Calculated properties

boron nitride (F-43m), Si_B-H_i pair, charge +1, spin 1/2, about C3v symmetry, nucleus: N with 4 B at 1.57 Å, 3.16 Å from the atom with the most spin, mean of 3 alike
functional: DFT-HSE06
remark: this charge is never the stable one
p-orbital spin population in the atom's PAW sphere: 0.001 electrons

amorphous In-Ga-Zn-O (In:Ga:Zn = 2:3:1), O atom (neighbours Ga at 1.85 Å (which has 4 O), Ga at 1.88 Å (5 O), In at 2.14 Å (5 O)), lower-energy rearrangement of defect-free quenched sample 2, with a broadening of 1 eV, photon energies calibrated to the peak measured for ZnO
functional: LAK with a full core hole on r2SCAN geometries
remark: not checked against measurements; a learned potential made the glass
oxygen K-edge photoabsorption cross section at peak 1 of 3: 0.84 Mb
O K-edge XAS intensity at the top of peak 2 of 3 (as a cross section): 0.87 Mb
absolute height of the 3rd of 3 oxygen K-edge absorption peaks: 0.38 Mb

aluminium nitride, O_N-Zr_Al pair, charge +1, spin 1/2, about Cs symmetry, nucleus: Al with 4 N at 1.87 to 1.90 Å, 3.3 Å from the atom with the most spin
functional: PBEsol on HSE06 geometries
remark: the isotropic part lacks core polarization
isotropic component of the aluminum-27 hyperfine interaction: 22.7 MHz
²⁷Al anisotropic hyperfine constant b (A∥ = a + 2b): 1.57 MHz

a single Mo adatom on Al(111) under 3% of biaxial tension
functional: r2SCAN+rVV10
remark: functionals disagree on its spin
nearest Al neighbor distance in the transition-state geometry of the most favorable hop: 2.58 Å
transition-state height above the clean surface's topmost atom, for the lowest-barrier hop: 1.92 Å
QTAIM (Bader) charge at the saddle point of the lowest-barrier hop: -1.00 e
absolute Hirshfeld spin moment of the adatom at the saddle point of the easiest hop: 3.41 μ_B